Computed values

## the reaction C6H6* + O* → cyclo[CCHCHCHCHCH]* + OH* on Mo(111)
optB88-vdW//rev-vdW-DF2 results
remark: the same calculation in rev-vdW-DF2 missed its lab check
ΔE‡ from the separately adsorbed reactants: 1.25 eV

## conversion of RhF6* + H* to RhF5* + HF* on the Si-terminated (011) slab of RhSi in the MnP structure (unit cell with b < a < c)
RPBE//rev-vdW-DF2 results
remark: only an estimate, as no saddle converged; further bonds break past the saddle
ΔE‡ from the separately adsorbed reactants: 1.61 eV

## elementary step RuF5* + Si* → RuF4* + SiF* on Ru(0001)
rev-vdW-DF2 results
remark: this method missed its lab check
ΔE‡ from the separately adsorbed reactants: 0.45 eV

## reaction Rh(hfac)(CO)2* + O* → Rh(hfac)(CO)* + CO2* on Rh(111), hfac: hexafluoroacetylacetonate
RPBE//rev-vdW-DF2 results
remark: the saddle is only one stage's, and another may be higher; DFT didn't follow the whole path
ΔE‡ from the separately adsorbed reactants: 1.43 eV

## reaction NiCp(NO)* + H* → Ni(NO)* + CpH* on Ni/Si-terminated NiSi(111)
optB88-vdW//rev-vdW-DF2 results
remark: the same calculation in rev-vdW-DF2 missed its lab check; the path may rise further; a lower path, on which other bonds change too, may exist; only an estimate, as no saddle converged; further bonds break past the saddle
ΔE‡ from the separately adsorbed reactants: 1.78 eV

## reaction MoH2Cp2* + H* → MoHCp2* + H2* on Si-terminated hexagonal MoSi2(10-11)
rev-vdW-DF2 results
remark: this method missed its lab check
ΔE‡ from the separately adsorbed reactants: 0.82 eV

## H2O* + Cl* → HCl* + OH* on Ru/Si-terminated CsCl-type RuSi(110)
optB88-vdW//rev-vdW-DF2 results
remark: the same calculation in rev-vdW-DF2 missed its lab check
ΔE‡ from the separately adsorbed reactants: 0.39 eV

## the reaction AlH(CH3)2Cl* + Cu* → AlH(CH3)Cl* + Cu(CH3)* on Al-terminated θ-CuAl2(001)
optB88-vdW//rev-vdW-DF2 results
remark: the same calculation in rev-vdW-DF2 missed its lab check; an adsorbate has partly split; the surface itself rearranges; further bonds break past the saddle
ΔE‡ from the separately adsorbed reactants: 0.94 eV

## the reaction Ta(CH3)3(NH2)Cl2* + H* → Ta(CH3)2(NH2)Cl2* + CH4* on N-terminated ε-TaN(10-11)
r2SCAN+rVV10//rev-vdW-DF2 results
remark: the same calculation in rev-vdW-DF2 missed its lab check; a bond is so stretched that an adsorbate may be little more than its pieces; a pose with a barely broken bond is lower; the barrier may be far too high, as the path may not begin at the reactant's lowest pose; the path may not begin at the reactant's pose
ΔE‡ from the separately adsorbed reactants: 1.51 eV

## the reaction Cu(CH3)* + H* → Cu* + CH4* on Cu(111)
rev-vdW-DF2 results
remark: this method missed its lab check; the saddle is only one stage's, and another may be higher; DFT didn't follow the whole path
ΔE‡ from the separately adsorbed reactants: 0.74 eV

## surface reaction WBr5(ads) + BH2(ads) → WBr4(ads) + BH2Br(ads) on W(110)
RPBE//rev-vdW-DF2 results
remark: only an estimate, as no saddle converged
ΔE‡ from the separately adsorbed reactants: 0.32 eV

## the reaction CH3CNCH* + O* → CH2CNCH* + OH* on Ir(111)
RPBE//rev-vdW-DF2 results
ΔE‡ from the separately adsorbed reactants: 1.19 eV

## surface reaction Al(CH3CH(CH2)CH3)2(ads) + TiCl4(ads) → Al(CH3CH(CH2)CH3)2Cl(ads) + TiCl3(ads) on Al-terminated Al3Ti(110)
r2SCAN+rVV10//rev-vdW-DF2 results
remark: the same calculation in rev-vdW-DF2 missed its lab check; further bonds break past the saddle
ΔE‡ from the separately adsorbed reactants: 0.64 eV

## reaction NH2* + NH* → NH3* + N* on N/Ti-terminated TiN(100)
optB88-vdW//rev-vdW-DF2 results
remark: the same calculation in rev-vdW-DF2 missed its lab check
ΔE‡ from the separately adsorbed reactants: 1.07 eV

## the reaction MoF5* + SiCl3* → MoF4* + SiCl3F* on Si-terminated Mo3Si(110)
rev-vdW-DF2 results
remark: this method missed its lab check; further bonds break past the saddle
ΔE‡ from the separately adsorbed reactants: 0.90 eV

## elementary step AlH(CH3)2* + Ti(CH3)Cl3* → AlH(CH3)2Cl* + Ti(CH3)Cl2* on the Al-terminated (110) surface of γ-TiAl
optB88-vdW//rev-vdW-DF2 results
remark: the same calculation in rev-vdW-DF2 missed its lab check
ΔE‡ from the separately adsorbed reactants: 0.85 eV